r²SCAN gives Sr₂Ag₂Zn₃ (C2/m, #12) an interband imaginary permittivity ε″ at 0.5 eV of 81, an interband imaginary permittivity ε″ at 0.75 eV of 43, an interband imaginary permittivity ε″ at 1 eV of 34, an interband imaginary permittivity ε″ at 1.25 eV of 21, an interband imaginary permittivity ε″ at 1.5 eV of 14 and an interband imaginary permittivity ε″ at 2 eV of 8.8.
r²SCAN predicts that YMg₄Rh₅ (P4/mmm, #123) has an interband imaginary permittivity ε″ at 0.5 eV of 59, an interband imaginary permittivity ε″ at 0.75 eV of 32, an interband imaginary permittivity ε″ at 1 eV of 22, an interband imaginary permittivity ε″ at 1.25 eV of 14, an interband imaginary permittivity ε″ at 1.5 eV of 14 and an interband imaginary permittivity ε″ at 2 eV of 13.
r²SCAN gives SrIrPdGaSn (P4/nmm) an interband imaginary permittivity ε″ at 3 eV of 8.7 and an interband imaginary permittivity ε″ at 5 eV of 5.1.
r²SCAN predicts that HfTa5W6 (Immm) has an interband imaginary permittivity ε″ at 0.5 eV of 44, an interband imaginary permittivity ε″ at 0.75 eV of 19, an interband imaginary permittivity ε″ at 1 eV of 17, an interband imaginary permittivity ε″ at 1.25 eV of 20, an interband imaginary permittivity ε″ at 1.5 eV of 21 and an interband imaginary permittivity ε″ at 2 eV of 13.